## LiVN₂(101) surface (I-42d)
r2SCAN meta-GGA results
surface energy: 1.78 J/m²